Relaxed structures from a DFT study of these cases:
- HfCl4 adsorbed on a full inhibitor layer of aniline (bound by aniline → aniline*; 1.3 per nm²) on bare Ir(111)
- the reaction HfCl4 → HfCl3* + Cl* at a full inhibitor layer of aniline (bound by aniline → aniline*; 1.3 per nm²) on bare Ir(111)
- HfCl4 adsorbed on a full inhibitor layer of aniline (bound by aniline → aniline*; 1.3 per nm²), less one molecule per cell, on bare Ir(111)
- the reaction HfCl4 → HfCl3* + Cl* at a full inhibitor layer of aniline (bound by aniline → aniline*; 1.3 per nm²), less one molecule per cell, on bare Ir(111)

They can include metastable forms and reference structures, such as a clean host or a free molecule. Learned potentials proposed many of the starting structures, and made any amorphous part.

A slab (C6Cl4H7HfIr100N), relaxed in r2SCAN+rVV10 with the first 50 atoms held:
119
Lattice="13.5546 0 0 -6.7773 11.7386 0 0 0 22.5" pbc="T T F"
Ir 0 1.565 6
Ir 2.711 1.565 6
Ir 5.422 1.565 6
Ir 8.133 1.565 6
Ir 10.844 1.565 6
Ir -1.355 3.913 6
Ir 1.356 3.913 6
Ir 4.066 3.913 6
Ir 6.777 3.913 6
Ir 9.488 3.913 6
Ir -2.711 6.261 6
Ir 0 6.261 6
Ir 2.711 6.261 6
Ir 5.422 6.261 6
Ir 8.133 6.261 6
Ir -4.066 8.608 6
Ir -1.355 8.608 6
Ir 1.356 8.608 6
Ir 4.066 8.608 6
Ir 6.777 8.608 6
Ir -5.422 10.956 6
Ir -2.711 10.956 6
Ir 0 10.956 6
Ir 2.711 10.956 6
Ir 5.422 10.956 6
Ir 1.355 0.783 8.213
Ir 4.066 0.783 8.213
Ir 6.777 0.783 8.213
Ir 9.488 0.783 8.213
Ir 12.199 0.783 8.213
Ir 0 3.13 8.213
Ir 2.711 3.13 8.213
Ir 5.422 3.13 8.213
Ir 8.133 3.13 8.213
Ir 10.844 3.13 8.213
Ir -1.356 5.478 8.213
Ir 1.355 5.478 8.213
Ir 4.066 5.478 8.213
Ir 6.777 5.478 8.213
Ir 9.488 5.478 8.213
Ir -2.711 7.826 8.213
Ir 0 7.826 8.213
Ir 2.711 7.826 8.213
Ir 5.422 7.826 8.213
Ir 8.133 7.826 8.213
Ir -4.066 10.174 8.213
Ir -1.355 10.174 8.213
Ir 1.355 10.174 8.213
Ir 4.066 10.174 8.213
Ir 6.777 10.174 8.213
Ir 0.006 0.01 10.403
Ir 5.42 0.016 10.397
Ir 8.128 0.006 10.388
Ir -1.338 2.327 10.406
Ir 6.763 2.343 10.402
Ir 9.494 2.348 10.394
Ir 1.361 2.359 10.4
Ir 4.061 2.353 10.412
Ir -2.696 4.688 10.399
Ir 0.01 4.694 10.438
Ir 2.714 4.689 10.404
Ir 5.412 4.684 10.406
Ir 8.135 4.687 10.39
Ir -1.342 7.029 10.399
Ir 1.349 7.037 10.405
Ir 4.066 7.038 10.378
Ir 9.478 7.039 10.351
Ir 6.782 7.064 10.416
Ir -5.419 9.386 10.372
Ir -2.708 9.392 10.379
Ir -0.003 9.392 10.392
Ir 2.71 9.395 10.382
Ir 5.424 9.394 10.38
Ir -4.085 11.735 10.419
Ir 4.09 11.731 10.435
Ir 2.724 6.315 12.547
Ir -4.033 8.574 12.543
Ir -5.39 10.913 12.549
Ir -2.691 10.904 12.541
Ir 2.708 1.506 12.622
Ir -0.015 1.569 12.632
Ir 8.128 1.563 12.569
Ir 10.818 1.57 12.571
Ir -1.359 3.895 12.604
Ir 1.382 3.942 12.618
Ir 6.823 3.924 12.552
Ir 9.488 3.91 12.612
Ir -2.728 6.284 12.582
Ir 0.011 6.281 12.632
Ir 5.431 6.282 12.557
Ir 8.146 6.251 12.554
Ir -1.353 8.62 12.559
Ir 1.353 8.637 12.563
Ir 4.043 8.605 12.554
Ir 6.781 8.554 12.579
Ir 0.007 10.969 12.568
Ir 2.695 10.952 12.566
Ir 5.372 10.963 12.587
Ir 5.405 1.553 12.725
Ir 4.124 3.983 12.704
C 1.992 2.107 14.626
C 2.006 3.574 14.65
Cl 6.799 10.089 14.553
C 3.172 1.299 14.715
N 0.658 1.555 14.712
C 4.537 1.896 14.725
C 3.354 4.154 14.748
C 4.544 3.368 14.773
Hf -2.094 5.132 14.907
H 3.075 0.274 15.064
H 0.644 0.6 15.064
H 5.45 3.837 15.141
H 3.412 5.175 15.113
H 0.023 2.14 15.27
H 1.263 4.028 15.307
Cl -0.097 6.402 15.331
H 5.244 1.407 15.395
Cl 9.672 6.042 16.127
Cl -1.666 3.191 16.253

A slab (C6H7Ir100N), relaxed in r2SCAN+rVV10 with the first 50 atoms held:
114
Lattice="13.5546 0 0 -6.7773 11.7386 0 0 0 22.5" pbc="T T F"
Ir 0 1.565 6
Ir 2.711 1.565 6
Ir 5.422 1.565 6
Ir 8.133 1.565 6
Ir 10.844 1.565 6
Ir -1.355 3.913 6
Ir 1.356 3.913 6
Ir 4.066 3.913 6
Ir 6.777 3.913 6
Ir 9.488 3.913 6
Ir -2.711 6.261 6
Ir 0 6.261 6
Ir 2.711 6.261 6
Ir 5.422 6.261 6
Ir 8.133 6.261 6
Ir -4.066 8.608 6
Ir -1.355 8.608 6
Ir 1.356 8.608 6
Ir 4.066 8.608 6
Ir 6.777 8.608 6
Ir -5.422 10.956 6
Ir -2.711 10.956 6
Ir 0 10.956 6
Ir 2.711 10.956 6
Ir 5.422 10.956 6
Ir 1.355 0.783 8.213
Ir 4.066 0.783 8.213
Ir 6.777 0.783 8.213
Ir 9.488 0.783 8.213
Ir 12.199 0.783 8.213
Ir 0 3.13 8.213
Ir 2.711 3.13 8.213
Ir 5.422 3.13 8.213
Ir 8.133 3.13 8.213
Ir 10.844 3.13 8.213
Ir -1.356 5.478 8.213
Ir 1.355 5.478 8.213
Ir 4.066 5.478 8.213
Ir 6.777 5.478 8.213
Ir 9.488 5.478 8.213
Ir -2.711 7.826 8.213
Ir 0 7.826 8.213
Ir 2.711 7.826 8.213
Ir 5.422 7.826 8.213
Ir 8.133 7.826 8.213
Ir -4.066 10.174 8.213
Ir -1.355 10.174 8.213
Ir 1.355 10.174 8.213
Ir 4.066 10.174 8.213
Ir 6.777 10.174 8.213
Ir 0.006 0.01 10.407
Ir 2.71 0.011 10.397
Ir 5.418 0.014 10.406
Ir 8.128 0.004 10.394
Ir 10.845 0.001 10.395
Ir -1.333 2.335 10.435
Ir 6.76 2.342 10.408
Ir 9.488 2.345 10.396
Ir 1.363 2.357 10.404
Ir 4.062 2.353 10.418
Ir -2.7 4.687 10.389
Ir 0.017 4.685 10.411
Ir 2.717 4.689 10.405
Ir 5.409 4.685 10.411
Ir 8.128 4.687 10.392
Ir -4.063 7.036 10.382
Ir -1.351 7.038 10.386
Ir 1.358 7.042 10.391
Ir 4.067 7.04 10.385
Ir 6.778 7.04 10.382
Ir -2.709 9.394 10.387
Ir -0.002 9.395 10.394
Ir 2.71 9.395 10.391
Ir 5.422 9.392 10.385
Ir 8.134 9.385 10.373
Ir 2.71 6.322 12.549
Ir -5.429 10.89 12.541
Ir -2.703 10.897 12.546
Ir -0.025 1.544 12.642
Ir 2.697 1.492 12.631
Ir 8.13 1.557 12.571
Ir 10.82 1.56 12.573
Ir -1.364 3.926 12.568
Ir 6.821 3.929 12.554
Ir 9.499 3.916 12.568
Ir 1.364 3.951 12.626
Ir -2.706 6.255 12.562
Ir -0.002 6.268 12.564
Ir 5.443 6.293 12.56
Ir 8.142 6.26 12.562
Ir -4.066 8.59 12.56
Ir -1.353 8.595 12.564
Ir 1.347 8.62 12.566
Ir 4.074 8.618 12.565
Ir 6.781 8.601 12.564
Ir 5.409 10.937 12.568
Ir 0.006 10.961 12.569
Ir 2.709 10.954 12.569
Ir 5.401 1.55 12.724
Ir 4.119 3.986 12.702
C 2.001 2.086 14.621
C 1.996 3.557 14.645
C 3.19 1.289 14.719
N 0.67 1.514 14.731
C 4.548 1.898 14.724
C 3.343 4.146 14.742
C 4.539 3.37 14.768
H 0.675 0.546 15.041
H 3.103 0.265 15.071
H 5.441 3.848 15.135
H 3.394 5.168 15.104
H 0.059 2.071 15.323
H 1.254 4.004 15.311
H 5.258 1.419 15.398

A slab (C6Cl4H7HfIr100N), relaxed in r2SCAN+rVV10 with the first 50 atoms held:
119
Lattice="13.5546 0 0 -6.7773 11.7386 0 0 0 22.5" pbc="T T F"
Ir 0 1.565 6
Ir 2.711 1.565 6
Ir 5.422 1.565 6
Ir 8.133 1.565 6
Ir 10.844 1.565 6
Ir -1.355 3.913 6
Ir 1.356 3.913 6
Ir 4.066 3.913 6
Ir 6.777 3.913 6
Ir 9.488 3.913 6
Ir -2.711 6.261 6
Ir 0 6.261 6
Ir 2.711 6.261 6
Ir 5.422 6.261 6
Ir 8.133 6.261 6
Ir -4.066 8.608 6
Ir -1.355 8.608 6
Ir 1.356 8.608 6
Ir 4.066 8.608 6
Ir 6.777 8.608 6
Ir -5.422 10.956 6
Ir -2.711 10.956 6
Ir 0 10.956 6
Ir 2.711 10.956 6
Ir 5.422 10.956 6
Ir 1.355 0.783 8.213
Ir 4.066 0.783 8.213
Ir 6.777 0.783 8.213
Ir 9.488 0.783 8.213
Ir 12.199 0.783 8.213
Ir 0 3.13 8.213
Ir 2.711 3.13 8.213
Ir 5.422 3.13 8.213
Ir 8.133 3.13 8.213
Ir 10.844 3.13 8.213
Ir -1.356 5.478 8.213
Ir 1.355 5.478 8.213
Ir 4.066 5.478 8.213
Ir 6.777 5.478 8.213
Ir 9.488 5.478 8.213
Ir -2.711 7.826 8.213
Ir 0 7.826 8.213
Ir 2.711 7.826 8.213
Ir 5.422 7.826 8.213
Ir 8.133 7.826 8.213
Ir -4.066 10.174 8.213
Ir -1.355 10.174 8.213
Ir 1.355 10.174 8.213
Ir 4.066 10.174 8.213
Ir 6.777 10.174 8.213
Ir 0.003 0.015 10.403
Ir 2.709 0.011 10.389
Ir 5.421 0.017 10.405
Ir 8.131 0.016 10.412
Ir 6.769 2.339 10.438
Ir 9.487 2.343 10.435
Ir 1.358 2.359 10.406
Ir 4.061 2.353 10.411
Ir -2.69 4.68 10.404
Ir 0.011 4.682 10.432
Ir 2.72 4.686 10.403
Ir 5.414 4.685 10.408
Ir 8.118 4.686 10.365
Ir -1.353 7.032 10.386
Ir 1.358 7.038 10.383
Ir 4.069 7.04 10.378
Ir 6.78 7.039 10.382
Ir 9.492 7.034 10.376
Ir -2.71 9.394 10.381
Ir -0.001 9.396 10.388
Ir 2.712 9.398 10.389
Ir 5.422 9.394 10.383
Ir 8.132 9.387 10.37
Ir 4.063 11.735 10.371
Ir -1.342 2.352 10.454
Ir 6.815 3.959 12.547
Ir 2.715 6.322 12.546
Ir -5.431 10.892 12.536
Ir -2.708 10.897 12.542
Ir -0.009 1.524 12.642
Ir 2.69 1.492 12.622
Ir 10.847 1.526 12.6
Ir -1.349 3.94 12.647
Ir 1.395 3.951 12.613
Ir 9.477 3.957 12.603
Ir -2.719 6.282 12.554
Ir 0.016 6.296 12.556
Ir 5.441 6.296 12.557
Ir 8.144 6.264 12.557
Ir -4.069 8.595 12.554
Ir -1.353 8.598 12.561
Ir 1.351 8.62 12.562
Ir 4.075 8.616 12.561
Ir 6.78 8.602 12.56
Ir -0.01 10.935 12.557
Ir 2.725 10.938 12.558
Ir 5.409 10.94 12.561
Ir 5.368 1.54 12.695
Ir 8.115 1.544 12.676
Ir 4.124 3.987 12.7
C 1.988 2.094 14.627
C 2.016 3.564 14.644
C 3.163 1.28 14.715
N 0.652 1.541 14.725
C 4.53 1.867 14.715
C 3.372 4.133 14.746
C 4.554 3.336 14.768
Hf 10.032 2.812 14.983
H 3.062 0.257 15.067
H 0.631 0.588 15.08
Cl 7.984 1.387 15.112
H 5.466 3.791 15.142
Cl -1.369 4.174 15.094
H 3.438 5.149 15.12
H 0.016 2.121 15.28
H 1.274 4.027 15.295
H 5.24 1.369 15.373
Cl 11.239 1.136 16.204
Cl 9.003 4.405 16.381

A slab (C6Cl4H7HfIr100N), relaxed in r2SCAN+rVV10 with the first 50 atoms held:
119
Lattice="13.5546 0 0 -6.7773 11.7386 0 0 0 22.5" pbc="T T F"
Ir 0 1.565 6
Ir 2.711 1.565 6
Ir 5.422 1.565 6
Ir 8.133 1.565 6
Ir 10.844 1.565 6
Ir -1.355 3.913 6
Ir 1.356 3.913 6
Ir 4.066 3.913 6
Ir 6.777 3.913 6
Ir 9.488 3.913 6
Ir -2.711 6.261 6
Ir 0 6.261 6
Ir 2.711 6.261 6
Ir 5.422 6.261 6
Ir 8.133 6.261 6
Ir -4.066 8.608 6
Ir -1.355 8.608 6
Ir 1.356 8.608 6
Ir 4.066 8.608 6
Ir 6.777 8.608 6
Ir -5.422 10.956 6
Ir -2.711 10.956 6
Ir 0 10.956 6
Ir 2.711 10.956 6
Ir 5.422 10.956 6
Ir 1.355 0.783 8.213
Ir 4.066 0.783 8.213
Ir 6.777 0.783 8.213
Ir 9.488 0.783 8.213
Ir 12.199 0.783 8.213
Ir 0 3.13 8.213
Ir 2.711 3.13 8.213
Ir 5.422 3.13 8.213
Ir 8.133 3.13 8.213
Ir 10.844 3.13 8.213
Ir -1.356 5.478 8.213
Ir 1.355 5.478 8.213
Ir 4.066 5.478 8.213
Ir 6.777 5.478 8.213
Ir 9.488 5.478 8.213
Ir -2.711 7.826 8.213
Ir 0 7.826 8.213
Ir 2.711 7.826 8.213
Ir 5.422 7.826 8.213
Ir 8.133 7.826 8.213
Ir -4.066 10.174 8.213
Ir -1.355 10.174 8.213
Ir 1.355 10.174 8.213
Ir 4.066 10.174 8.213
Ir 6.777 10.174 8.213
Ir 0.004 0.015 10.399
Ir 2.71 0.009 10.387
Ir 5.421 0.015 10.402
Ir 8.131 0.022 10.417
Ir 10.84 0.005 10.392
Ir 6.766 2.341 10.428
Ir 9.492 2.339 10.449
Ir 1.361 2.359 10.399
Ir 4.061 2.353 10.408
Ir -2.689 4.682 10.397
Ir 0.007 4.681 10.432
Ir 2.719 4.686 10.398
Ir 5.415 4.684 10.407
Ir 8.117 4.686 10.361
Ir -1.355 7.032 10.386
Ir 1.357 7.037 10.381
Ir 4.068 7.036 10.375
Ir 6.782 7.037 10.381
Ir 9.492 7.034 10.375
Ir -2.708 9.393 10.382
Ir -0.001 9.397 10.386
Ir 2.711 9.397 10.386
Ir 5.423 9.392 10.377
Ir 8.134 9.385 10.369
Ir -1.351 2.345 10.475
Ir 6.81 3.961 12.54
Ir 2.715 6.32 12.543
Ir -5.423 10.89 12.535
Ir -2.706 10.897 12.541
Ir 5.429 10.91 12.547
Ir 0.014 1.526 12.623
Ir 2.696 1.491 12.621
Ir -1.339 3.947 12.646
Ir 1.393 3.953 12.613
Ir 9.471 3.981 12.606
Ir -2.712 6.287 12.555
Ir 0.014 6.29 12.557
Ir 5.439 6.296 12.556
Ir 8.14 6.268 12.556
Ir -4.067 8.595 12.554
Ir -1.35 8.6 12.561
Ir 1.349 8.614 12.562
Ir 4.076 8.611 12.559
Ir 6.781 8.6 12.558
Ir -0.008 10.939 12.562
Ir 2.705 10.918 12.552
Ir 5.37 1.539 12.691
Ir 8.098 1.538 12.664
Ir 10.863 1.507 12.666
Ir 4.123 3.988 12.696
C 1.998 2.101 14.619
C 2.021 3.57 14.641
C 3.17 1.284 14.711
N 0.661 1.552 14.714
C 4.535 1.871 14.71
C 3.377 4.139 14.74
C 4.559 3.341 14.763
Hf 9.838 3.183 14.961
H 3.068 0.261 15.063
H 0.636 0.6 15.072
Cl 11.078 1.035 15.149
Cl 7.896 1.639 15.141
H 5.472 3.796 15.133
H 3.445 5.156 15.113
Cl -1.408 4.171 15.177
H 0.028 2.147 15.252
H 1.282 4.029 15.299
H 5.244 1.374 15.371
Cl 8.943 4.666 16.546
